Computed values

## TiNbB4 in Pmmm, superlattice with 1/1 periodicity
SevenNet-l3i5 (machine-learned potential) results
volume: 9.0 Å³/atom

## copper germanium telluride in Imm2
hybrid DFT (HSE06) results
density of states within about 0.2 eV of the Fermi level: 0.064 states/eV per atom

## BaCu4As2 in Cmmm, pressure: 10 GPa
DFT-PBEsol results
density of states within about 0.2 eV of the Fermi level: 0.348 states/eV per atom

## BaAu2O4 in I4_1/a, uniaxial strain ∥ [001]: +1.2%
r2SCAN+D3(BJ)-ATM results
remark: without LO-TO splitting
top optical phonon: 618 cm-1

## AuAg3 in Pmm2
SCAN+rVV10 results
remark: doubtful: it includes the strain energy of another functional's geometry
energy of formation: -0.05 eV/atom

## Rh5Cu in P4/mmm, pressure: 16 GPa
DFT-PBEsol results
density of states within about 0.2 eV of the Fermi level: 1.182 states/eV per atom

## scheelite-type hafnium germanate
DFT (r2SCAN) results
static permittivity: 16.2

## AgGeP in R3m, lattice fixed to that of AgSiP
SOGGA results
remark: without LO-TO splitting
top optical phonon: 454 cm-1

## lithium hexafluorotitanate in P-31m
G0W0+BSE results
binding energy of the lowest direct exciton: 3.309 eV
energy of the lowest bright exciton: 7.013 eV
refractive index at 589 nm with excitons: 1.552

## TiNi2Al3 in P-3m1
WC results
density of states within about 0.2 eV of the Fermi level: 0.536 states/eV per atom

## NiAs-type scandium monotelluride in P6_3/mmc
OFR2 results
density of states within about 0.2 eV of the Fermi level: 0.781 states/eV per atom

## VReP2 in P-3m1
DFT (r2SCAN) results
volume: 13.5 Å³/atom